Calculated properties

DFT (LDA) run on NiRu2Co (space group P4/mmm) (remark: doubtful) finished: magnetic moment = 0.22 μB per atom
PBEsol+SOC run on cerium niobate (space group C2/c) finished: magnetic moment = 0.16 μB per atom
DFT-r2SCAN run on Co4W3Ta2 (space group P-3m1) finished: magnetic moment = 0.88 μB per atom
rVV10 run on VNi2Se6 (space group C2/m), on the lattice of VNi2Te6 finished: magnetic moment = 0.17 μB per atom
DFT-PBEsol run on Nb2NiLaO7Cl (space group P4/mmm) finished: magnetic moment = 0.05 μB per atom
DFT-r2SCAN run on Fe4MnV (space group F-43m) (remark: doubtful) finished: magnetic moment = 1.91 μB per atom
rev-vdW-DF2 run on Ru5AgCo4 (space group P4/mmm) (remark: doubtful) finished: magnetic moment = 0.30 μB per atom
mBEEF run on ferric bromide (space group R-3), P = 1 GPa finished: magnetic moment = 0.00 μB per atom
DFT-PBEsol run on Fe3Al4 (space group C2/m) finished: magnetic moment = 0.00 μB per atom
DFT-HSE06 run on BiCu2CeO2Se2 (space group P4mm) finished: magnetic moment = 0.12 μB per atom
DFT-PBEsol run on Pt6Rh2Mn (space group C2/m) (remark: not the ground state) finished: magnetic moment = 0.40 μB per atom
DFT-PBEsol run on SnFe7 (space group I4/mmm) finished: magnetic moment = 1.97 μB per atom
PBEsol+SOC run on ErFeC2 (space group Amm2) finished: magnetic moment = 0.68 μB per atom
HSE03 run on Co2Fe2Si (space group R-3m) finished: magnetic moment = 1.72 μB per atom
DFT-r2SCAN run on V2CoBa3O9 (space group P-3m1) finished: magnetic moment = 0.20 μB per atom
v2-sregTM run on EuCsTe2 (space group P63/mmc), uniaxial [0001] strain of +2.4%, laterally clamped finished: magnetic moment = 1.52 μB per atom
DFT (LDA) run on Cd2NiO3 (space group P-3m1) finished: magnetic moment = 0.33 μB per atom
vdW-DF-cx run on Pt6FeCr (space group P4/mmm), (110)-plane biaxial strain: +1.6% finished: magnetic moment = 0.92 μB per atom
DFT-PBEsol run on CrFe5Ga2 (space group I4/mmm) finished: magnetic moment = 0.56 μB per atom
MGGAC run on MnMoTe4 (space group P-3m1) finished: magnetic moment = 0.55 μB per atom
DFT-r2SCAN run on NiCo5Ru4 (space group P-6m2) finished: magnetic moment = 0.96 μB per atom
vdW-DF-cx run on Fe6Ga2N (space group Fm-3m) finished: magnetic moment = 1.09 μB per atom
DFT-PBEsol run on MnSiN2 (space group P63/mmc), on the lattice of MnCN2 finished: magnetic moment = 0.74 μB per atom
AM05 run on Co2NiPt2 (space group R3m), on the lattice of Co2NiAl2 finished: magnetic moment = 0.95 μB per atom
MS-B86bl run on Pb2RuLiO6 (space group R3) finished: magnetic moment = 0.13 μB per atom
rVV10 run on DyIBr (space group P21/m) finished: magnetic moment = 1.42 μB per atom
WC run on L12 Pd3Cr, (001)-plane biaxial strain: +1.6% finished: magnetic moment = 0.00 μB per atom
WC run on NiPtCoFe3 (space group P4mm) finished: magnetic moment = 1.80 μB per atom
DFT-r2SCAN run on MnVCo3Ni3 (space group Amm2) (remark: doubtful) finished: magnetic moment = 0.89 μB per atom
DFT-r2SCAN run on ZnAuNi2 (space group P4/mmm), P = 2.5 GPa finished: magnetic moment = 0.17 μB per atom
DFT-PBEsol run on TaFe2 (space group Fd-3m) finished: magnetic moment = 0.77 μB per atom
DFT-PBEsol run on Al4Fe5Cr (space group P4/mmm) finished: magnetic moment = 0.13 μB per atom